DFT results

Hf3Ni4Si4 [Immm] by HISS → density of electronic states g(E) within roughly 0.4 eV on either side of the Fermi level 0.228 states/eV per atom